DFT results

[r2SCAN] N8Nb4Ta3V (Cm): density of states within about 0.4 eV of the Fermi level = 0.094 states/eV per atom
[PBE+D3(BJ)] B5N6Sc (P3m1) (remark: doubtful): density of states within about 0.4 eV of the Fermi level = 0.104 states/eV per atom
[LDA] Se6SiW6Zn (P-6), under uniaxial strain of +2.25% in the [0001] direction, other dimensions fixed: density of states within about 0.4 eV of the Fermi level = 0.323 states/eV per atom
[LDA] N3TiZr2 (P2/m): density of states within about 0.4 eV of the Fermi level = 0.378 states/eV per atom
[PBE] AlSe8V4 (F-43m), lattice fixed to that of V4AlS8: density of states within about 0.4 eV of the Fermi level = 0.418 states/eV per atom, largest spin moment on one atom = 1.173 μB
[PBE+D3(BJ)] Mo3NbS8 (Pmm2), +4.5% axial strain in the [001] direction: density of states within about 0.4 eV of the Fermi level = 0.235 states/eV per atom, energy relative to the unstrained cell = 20.57 meV/atom, uniaxial stress, positive in tension = 8.336 GPa
[AM05] Ge6Hf3Mn3Y (P6mm): density of states within about 0.4 eV of the Fermi level = 0.655 states/eV per atom, spin polarisation near the Fermi level = -0.49 %, largest spin moment on one atom = 2.051 μB
[PBEsol] rock-salt NZr (Fm-3m): density of states within about 0.4 eV of the Fermi level = 0.315 states/eV per atom, shear modulus (Hill average) = 164.1 GPa, Young's modulus (Hill average) = 409.4 GPa, Poisson's ratio (Hill average) = 0.247, longitudinal speed of sound in a polycrystal = 8.130 km/s, transverse speed of sound in a polycrystal = 4.710 km/s; vs experiment: shear modulus 159 GPa (NaCl type), Young's modulus 495 GPa (fcc), Poisson's ratio 0.25
[vdW-DF-C09] Pt2S8SnTa (P2/m): density of states within about 0.4 eV of the Fermi level = 0.450 states/eV per atom
[PBEsol] Ge3Pd8Si (Pmm2), at 16 gigapascals: density of states within about 0.4 eV of the Fermi level = 0.407 states/eV per atom
[r2SCAN+D3(BJ)] AuCdSn2 (P-6m2), ordered P-6m2 structure with 50% unlike-atom pairs: density of states within about 0.4 eV of the Fermi level = 0.429 states/eV per atom
[r2SCAN+SOC] PdSe2 (Pa-3): density of states within about 0.4 eV of the Fermi level = 0.539 states/eV per atom
[r2SCAN] TaNbCN (P-6), +1% uniaxial strain along [0001]: density of states within about 0.4 eV of the Fermi level = 0.326 states/eV per atom
[r2SCAN] CoHfNiSi2 (C2): density of states within about 0.4 eV of the Fermi level = 0.557 states/eV per atom
[LDA] Al3B5Sb8 (P3m1): density of states within about 0.4 eV of the Fermi level = 0.370 states/eV per atom
[PBE+D3(BJ)] WSn2TaS8 (P3m1): density of states within about 0.4 eV of the Fermi level = 0.231 states/eV per atom